compound, space group, functional, remark, mixing energy relative to Nb2CN and Nb2SiN in the P4/mmm structure [meV/atom]
Nb4SiCN2, I4/mmm, PET-MAD-S 1.6 (machine-learned potential), doubtful: the cell and its end members may not have kept one structure, 54.71